Computed values

CaHgBr2 (R-3m, rhombohedral) by GGA-PBEsol → hole mass (harmonic mean over directions) 1.367 m_e, elastic constant C11 19.92 GPa, elastic constant C12 4.55 GPa, elastic constant C13 1.13 GPa, elastic constant C33 6.71 GPa
Lu4S3O4 (Amm2) by r2SCAN+D3(BJ) → hole mass (harmonic mean over directions) 0.778 m_e
ordered Sn0.5Ge0.5Se2 (P-42c, tetragonal) by r²SCAN → hole mass (harmonic mean over directions) 0.431 m_e, shear modulus (Hill average) 10.70 GPa, Young's modulus (Hill average) 27.87 GPa, elastic constant C11 38.03 GPa, elastic constant C12 6.95 GPa, elastic constant C13 23.92 GPa
CaSn2S3 (I4/mmm, tetragonal) by r²SCAN → hole mass (harmonic mean over directions) 0.084 m_e
Cs2Be2Br3Cl3 (P1, triclinic) by r²SCAN (remark: doubtful) → hole mass (harmonic mean over directions) 4.616 m_e
HgSbO2I (P21/m, monoclinic) by mTASK → hole mass (harmonic mean over directions) 1.107 m_e
Sr2MgSb2 (Cmc21, orthorhombic) by GGA-PBEsol → hole mass (harmonic mean over directions) 0.400 m_e, shear modulus (Hill average) 19.66 GPa, Young's modulus (Hill average) 49.26 GPa, Poisson's ratio (Hill average) 0.253, longitudinal speed of sound in a polycrystal 3.651 km/s
MgCdZn3O5 (Imm2) by rSCAN → hole mass (harmonic mean over directions) 0.710 m_e
ordered Ga0.2Al0.8As (Imm2, orthorhombic) by N12 → hole mass (harmonic mean over directions) 0.218 m_e
KZnHgGaSe4 (I-4, tetragonal) by mBJ (remark: doubtful) → hole mass (harmonic mean over directions) 0.973 m_e
AuBiO2 (C2/m, monoclinic) by HSE → hole mass (harmonic mean over directions) 1.378 m_e, shear modulus (Hill average) 19.11 GPa, Young's modulus (Hill average) 50.16 GPa, Poisson's ratio (Hill average) 0.313, longitudinal speed of sound in a polycrystal 2.670 km/s, transverse speed of sound in a polycrystal 1.394 km/s
Y2SnSe4 (C2/m, monoclinic) by mBJ → hole mass (harmonic mean over directions) 0.560 m_e
YAlCO (R-3m, rhombohedral) by GGA-PBEsol → hole mass (harmonic mean over directions) 0.401 m_e, shear modulus (Hill average) 108.4 GPa, Young's modulus (Hill average) 266.1 GPa, elastic constant C11 311.6 GPa, elastic constant C12 76.89 GPa
Ac4N2Se3 (C2/m, monoclinic) by r²SCAN → hole mass (harmonic mean over directions) 1.611 m_e, shear modulus (Hill average) 19.84 GPa, Young's modulus (Hill average) 50.42 GPa, Poisson's ratio (Hill average) 0.271, longitudinal speed of sound in a polycrystal 2.943 km/s
Cs3AuBr2 (I4/mmm, tetragonal) by WC → hole mass (harmonic mean over directions) 0.975 m_e
LiTaO2 (P63/mmc) by AK13 → hole mass (harmonic mean over directions) 0.759 m_e
NaBiSeTe (R3m) by GGA-PBEsol (remark: doubtful: two programs disagree under PBEsol) → hole mass (harmonic mean over directions) 0.549 m_e
InAl6Sb7 (R3m, rhombohedral) by r²SCAN → hole mass (harmonic mean over directions) 0.236 m_e, shear modulus (Hill average) 30.77 GPa, Young's modulus (Hill average) 77.53 GPa, elastic constant C11 99.98 GPa, elastic constant C12 33.36 GPa
KRbGa2Te4 (I422, tetragonal) by DFT-LDA → hole mass (harmonic mean over directions) 0.566 m_e, highest zone-centre vibration of the computed cell 231.9 cm⁻¹, energy of mixing from RbGaTe2 and KGaTe2 in the I4/mcm structure 2.811 meV/atom, shear modulus (Hill average) 14.69 GPa, Young's modulus (Hill average) 36.70 GPa, Poisson's ratio (Hill average) 0.249
PbCaF4 (I41/amd, tetragonal) by GGA-PBEsol → hole mass (harmonic mean over directions) 2.849 m_e, shear modulus (Hill average) 29.65 GPa, Young's modulus (Hill average) 79.18 GPa, elastic constant C11 132.9 GPa, elastic constant C12 60.62 GPa
Ga2AlPTe3 (Cm) by HSE (remark: doubtful) → hole mass (harmonic mean over directions) 0.355 m_e
zirconium orthogermanate (Cmmm, orthorhombic) by GGA-PBEsol → hole mass (harmonic mean over directions) 1.696 m_e, shear modulus (Hill average) 107.3 GPa, Young's modulus (Hill average) 276.5 GPa, Poisson's ratio (Hill average) 0.288, longitudinal speed of sound in a polycrystal 7.982 km/s
In3GaTe4I4 (P1, triclinic) by r2SCAN+D3(BJ) → hole mass (harmonic mean over directions) 0.456 m_e, shear modulus (Hill average) 7.62 GPa, Young's modulus (Hill average) 19.34 GPa, highest zone-centre vibration of the computed cell 235.2 cm⁻¹, energy of mixing from InTeI and GaTeI in the C2/m structure 3.713 meV/atom, Poisson's ratio (Hill average) 0.270
Cd4Te3Se (P-43m) by SCAN → hole mass (harmonic mean over directions) 0.182 m_e
GaAuO3 (Cmmm) by SCAN+rVV10 → hole mass (harmonic mean over directions) 1.852 m_e
BiIn2LaTe6 (Cm, monoclinic) by BEEF-vdW (remark: doubtful) → hole mass (harmonic mean over directions) 0.459 m_e
BaSrBi2O2Se3 (Cm, monoclinic) by DFT-LDA → hole mass (harmonic mean over directions) 0.414 m_e, energy of mixing from Sr2Bi2O2Se3 and Ba2Bi2O2Se3 in the C2/m structure 4.080 meV/atom
YInN2 (I-42d, tetragonal) by GGA-PBEsol (remark: doubtful) → hole mass (harmonic mean over directions) 2.213 m_e
NaCl-type caesium fluoride by GGA-PBEsol → hole mass (harmonic mean over directions) 1.819 m_e
Li2AcBSeS3 (Cm, monoclinic) by AK13 → hole mass (harmonic mean over directions) 0.965 m_e
KYTe2 (P-3m1, trigonal) by GGA-PBEsol → hole mass (harmonic mean over directions) 0.311 m_e, shear modulus (Hill average) 17.30 GPa, Young's modulus (Hill average) 43.48 GPa, elastic constant C11 53.86 GPa, elastic constant C12 20.15 GPa
SnCd3Te4 (I-42m, tetragonal) by GGA-PBEsol → hole mass (harmonic mean over directions) 0.584 m_e